DFT results

At the r²SCAN level, Au$_{\mathrm{Zn}}$ in wurtzite ZnO [#186] (net spin moment: 0 μB for charge +1, 1 μB for charge 0) (remark: one vibration describes it poorly; such values missed their lab check) shows an effective phonon energy (charge +1, along the +1/0 configuration coordinate) of 34 meV and an effective phonon energy (charge 0, along the +1/0 configuration coordinate) of 40 meV.
At the HSE level, Ca on Ga's site next to P on N's site in wurtzite GaN [P63mc] (net spin 0 μB at charge +1 and 1 μB at charge 0, in a metastable form at charge +1) (remark: it has rearranged away from the named sites; one vibration describes it poorly; such values missed their lab check) shows an effective phonon energy (charge +1, along the +1/0 configuration coordinate) of 34 meV, a Huang Rhys factor (charge 0, from the geometry of charge +1) of 100 and an effective phonon energy (charge 0, along the +1/0 configuration coordinate) of 25 meV.
At the HSE level, Sr on Hf's site next to a vacancy of O in monoclinic HfO2 [P21/c] (on the O site with 3 Hf neighbours at a mean 2.08 Å, net spin 1 μB at charge +1 and 0 μB at charge 0) (remark: one charge is never the lowest (negative U); such values missed their lab check) shows an effective phonon energy (charge +1, along the +1/0 configuration coordinate) of 29 meV, a relaxation energy (charge 0, from the geometry of charge +1) of 1.41 eV, a Huang Rhys factor (charge 0, from the geometry of charge +1) of 40, an effective phonon energy (charge 0, along the +1/0 configuration coordinate) of 31 meV and an emission width at 0 K (electron capture at charge +1) of 0.60 eV.
According to DD-r2SCAN, Sc$_{\mathrm{Zr}}$ in monoclinic ZrO$_{2}$ (net spin moment: 1 μB for charge 0, 0 μB for charge -1) (remark: the same atoms are lower as another defect; such values missed their lab check) has an effective phonon energy (charge 0, along the 0/-1 configuration coordinate) of 36 meV, a relaxation energy (charge -1, from the geometry of charge 0) of 1.36 eV, a Huang Rhys factor (charge -1, from the geometry of charge 0) of 31, an effective phonon energy (charge -1, along the 0/-1 configuration coordinate) of 40 meV and an emission width at 0 K (electron capture at charge 0) of 0.60 eV.
According to r²SCAN, Be on Si's site in 3C-SiC [F-43m] (net spin 2 μB at charge 0 and 1 μB at charge -1) (remark: the spin is unsure; such values missed their lab check) has an effective phonon energy (charge 0, along the 0/-1 configuration coordinate) of 38 meV, a relaxation energy (charge -1, from the geometry of charge 0) of 0.31 eV, a Huang Rhys factor (charge -1, from the geometry of charge 0) of 4.0 and an effective phonon energy (charge -1, along the 0/-1 configuration coordinate) of 68 meV.
At the DD-r2SCAN level, Fe$_{\mathrm{Hf}}$ in ZrHfO$_{4}$ [#7] (spin magnetic moments of 4 and 5 μB in charge states +2 and +1, respectively, metastable in charge state +2) (remark: the same atoms are lower as another defect; may be a broken-symmetry spin state; the spin is unsure; such values missed their lab check) shows an effective phonon energy (charge +2, along the +2/+1 configuration coordinate) of 27 meV, a relaxation energy (charge +1, from the geometry of charge +2) of 1.31 eV, a Huang Rhys factor (charge +1, from the geometry of charge +2) of 38, an effective phonon energy (charge +1, along the +2/+1 configuration coordinate) of 29 meV and an emission width at 0 K (electron capture at charge +2) of 0.54 eV.
According to r²SCAN, N on O's site in alpha-Al2O3 [R-3c] (net spin 1 μB at charge +4 and 0 μB at charge +3) (remark: it has rearranged away from the named sites; the same atoms are lower as another defect; an unsure charge correction; one charge would lose its carrier to a band; such values missed their lab check) has an effective phonon energy (charge +4, along the +4/+3 configuration coordinate) of 55 meV, a relaxation energy (charge +3, from the geometry of charge +4) of 1.71 eV, a Huang Rhys factor (charge +3, from the geometry of charge +4) of 26, an effective phonon energy (charge +3, along the +4/+3 configuration coordinate) of 59 meV and an emission width at 0 K (electron capture at charge +4) of 0.84 eV.
According to DD-r2SCAN, the (H$_{\mathrm{i}}$ + Ga$_{\mathrm{As}}$) complex in zinc-blende GaAs (net spin moment: 0 μB for charge +1, 1 μB for charge 0) (remark: the spin is unsure; such values missed their lab check) has an effective phonon energy (charge +1, along the +1/0 configuration coordinate) of 10 meV, a relaxation energy (charge 0, from the geometry of charge +1) of 0.39 eV, a Huang Rhys factor (charge 0, from the geometry of charge +1) of 20, an effective phonon energy (charge 0, along the +1/0 configuration coordinate) of 19 meV and an emission width at 0 K (electron capture at charge +1) of 0.22 eV.
According to HSE, the (Zr$_{\mathrm{Si}}$ + Ga$_{\mathrm{Si}}$) complex in low quartz (SiO$_{2}$) (spin magnetic moments of 2 and 1 μB in charge states +1 and 0, respectively, metastable in charge state +1) (remark: the same atoms are lower as another defect; such values missed their lab check) has an effective phonon energy (charge +1, along the +1/0 configuration coordinate) of 29 meV, a relaxation energy (charge 0, from the geometry of charge +1) of 1.25 eV, a Huang Rhys factor (charge 0, from the geometry of charge +1) of 27, an effective phonon energy (charge 0, along the +1/0 configuration coordinate) of 37 meV and an emission width at 0 K (electron capture at charge +1) of 0.60 eV.
At the HSE level, N$_{\mathrm{O}}$ in zircon-type ZrSiO$_{4}$ (net spin moment: 1 μB for charge +4, 2 μB for charge +3) (remark: it has rearranged away from the named sites; the same atoms are lower as another defect; one charge is never the lowest (negative U); one vibration describes it poorly; such values missed their lab check) shows an effective phonon energy (charge +4, along the +4/+3 configuration coordinate) of 65 meV, a Huang Rhys factor (charge +3, from the geometry of charge +4) of 5.4, an effective phonon energy (charge +3, along the +4/+3 configuration coordinate) of 57 meV and an emission width at 0 K (electron capture at charge +4) of 0.41 eV.
At the r²SCAN level, Zn$_{\mathrm{In}}$ in bixbyite In$_{2}$O$_{3}$ [#206] (In site with O coordination number 6 and average bond distance 2.19 Å, supercell moment 1 μB for charge 0, 0 μB for charge -1, metastable atomic arrangement for charge 0) (remark: the same atoms are lower as another defect; such values missed their lab check) shows an effective phonon energy (charge 0, along the 0/-1 configuration coordinate) of 32 meV, a relaxation energy (charge -1, from the geometry of charge 0) of 0.50 eV, a Huang Rhys factor (charge -1, from the geometry of charge 0) of 11, an effective phonon energy (charge -1, along the 0/-1 configuration coordinate) of 37 meV and an emission width at 0 K (electron capture at charge 0) of 0.39 eV.
According to HSE, In$_{\mathrm{C}}$ in C [#227] (net spin moment: 2 μB for charge +1, 1 μB for charge 0) (remark: such values missed their lab check) has an effective phonon energy (charge +1, along the +1/0 configuration coordinate) of 66 meV, a relaxation energy (charge 0, from the geometry of charge +1) of 0.19 eV, a Huang Rhys factor (charge 0, from the geometry of charge +1) of 2.6, an effective phonon energy (charge 0, along the +1/0 configuration coordinate) of 74 meV and an emission width at 0 K (electron capture at charge +1) of 0.28 eV.